{"formula": "P on C's site with added H near the interface of SiO2 on the polar faces of 4H-SiC", "case": "3.8 Å into the 4H-SiC from interface 1, the Si face, (0001), of 4H-SiC against SiO2", "xc": "HISS", "remark": "one site in one model; a metastable level in HSE06; the passivant doesn't stay bonded at the defect; the same calculation in HSE06 missed its lab check", "(+2/+1) charge transition level above the VBM of 4H-SiC [eV]": 2.27, "(+1/0) charge transition level above the VBM of 4H-SiC [eV]": 1.10}